[HSE] MnGaGe (P4/nmm), Ag substituting for Mn, 1 in 8 (remark: doubtful): net spin magnetic moment per cell = 26.78 μB
[AM05] SnAl4O7 (#31), P_O center (site 4 of 4), substitution level 1/28: net spin magnetic moment per cell = 1 μB, maximum site-projected spin moment = 0.667 μB
[GGA-PBEsol] Nb2Mn3Ge (#166), Ge_Nb⁰ center, 24-site supercell (remark: doubtful): net spin magnetic moment per cell = 10.6 μB
[r²SCAN] MoO3-II (P21/m), P substituting for Mo, 1 in 8: net spin magnetic moment per cell = 1 μB, maximum site-projected spin moment = 0.611 μB
[r2SCAN+rVV10] NiHgF6 (R-3), neutral Hg vacancy, 32-atom cell: net spin magnetic moment per cell = 2 μB, maximum site-projected spin moment = 0.204 μB
[GGA-PBEsol] LiTaCoAl (#216), v_Ta⁰ center, 32-site supercell (remark: doubtful): net spin magnetic moment per cell = 1.056 μB, maximum site-projected spin moment = 0.097 μB
[HSE] Ba4PdP2 (#122), Ir_Pd center, substitution level 1/4 (remark: doubtful): net spin magnetic moment per cell = 0.000 μB, maximum site-projected spin moment = 0.001 μB
[rVV10] BiSAt (P21/m), Te substituting for At, 1 in 8 (remark: doubtful: the moment doesn't fit the electron count, so bands are partly filled on this k-mesh): net spin magnetic moment per cell = 0.629 μB, maximum site-projected spin moment = 0.189 μB
[GGA-PBEsol] Ca2MnI6, v_I⁰ center in a sheet, 36-site supercell: net spin magnetic moment per cell = 19 μB, maximum site-projected spin moment = 4.387 μB
[DD-r2SCANH] CdNiC2O6 (R-3), Li substituting for Ni, 1 in 7: net spin magnetic moment per cell = 11 μB, maximum site-projected spin moment = 1.763 μB
[AM05] Mg2Sn2GeO8 (#12), Ga_Sn center, substitution level 1/4: net spin magnetic moment per cell = 0.999 μB, maximum site-projected spin moment = 0.391 μB
[r2SCAN+D4] Ca3InN3 (#176), v_Ca⁰ center, 28-site supercell: net spin magnetic moment per cell = 2 μB, maximum site-projected spin moment = 0.690 μB
[GGA-PBEsol] In7Te10 (#155), Mo_In center (site 1 of 3), substitution level 1/14: net spin magnetic moment per cell = 1 μB, maximum site-projected spin moment = 0.730 μB
[DFT-LDA] Sc2Se3 (scandium(III) selenide) (#148), Sn_Sc center (site 3 of 3), substitution level 1/16 (remark: doubtful): net spin magnetic moment per cell = 0.001 μB, maximum site-projected spin moment = 0.000 μB
[r²SCAN] CaBiO3 (#146), Sn_Bi center (site 1 of 2), substitution level 1/6: net spin magnetic moment per cell = 1 μB, maximum site-projected spin moment = 0.173 μB
[GGA-PBEsol] Cd2STe (#160), Cd_Te⁰ center (site 2 of 4), 48-site supercell (remark: doubtful: the moment doesn't fit the electron count, so bands are partly filled on this k-mesh): net spin magnetic moment per cell = 1.556 μB, maximum site-projected spin moment = 0.152 μB
[r²SCAN] YCo3O6 (#12), Cd_Co center (site 1 of 2), substitution level 1/9 (remark: doubtful): net spin magnetic moment per cell = 1 μB, maximum site-projected spin moment = 0.114 μB
[TPSS] open-framework silicon (Si24), Ag_Si center (site 1 of 3), doped with 2.78% silver (remark: doubtful): net spin magnetic moment per cell = 1 μB
[GGA-PBEsol] LaCrP2O8 (#147), Ge_P center, substitution level 1/6: net spin magnetic moment per cell = 8 μB, maximum site-projected spin moment = 2.220 μB
[BEEF-vdW] MgMn2Cl6 (#12), v_Mg⁰ center, 36-site supercell (remark: not the ground state): net spin magnetic moment per cell = 38 μB, maximum site-projected spin moment = 4.479 μB
[GGA-PBEsol] BaTa6O16 (#38), P_O center (site 10 of 10), doped with 3.12% phosphorus: net spin magnetic moment per cell = 1 μB, maximum site-projected spin moment = 0.487 μB